DFT results

BaPtZn2Si (I4mm) | vdW-DF3-opt2 (remark: without LO-TO splitting) | highest zone-center phonon frequency: 302 cm⁻¹
GeSe2 (P42/mnm) | GGA-PBEsol | calculated band gap: 0.00 eV [experiment: GeSe2 (amorphous): optical gap = 2.2 eV (optical absorption)]
monoclinic MgSbSe2Br (C2/m) | HSE | lowest optical phonon at the zone centre (negative if imaginary): 45.97 cm⁻¹
trigonal KIrTe2 (P-3m1) | GGA-PBEsol | lowest optical phonon at the zone centre (negative if imaginary): 89.68 cm⁻¹